Calculated properties

gaseous WI2, name: tungsten diiodide; ωB97X-D3(BJ); centre-to-ligand W–I distance 2.576 Å; angle I-W-I 139 degrees
gas-phase protolysis WH2Cp2 + HI → WH2CpI + CpH; ωB97X-D3(BJ); distance between the newly bonded W and I atoms in the first product 2.57 Å; first-product Mayer bond order for the newly created W–I bond 1.15; Hirshfeld atomic charge of tungsten in product 1 0.22 e; H-C bond length in the second product (bond formed by the reaction) 1.11 Å; second-product Mayer bond order for the newly created H–C bond 0.92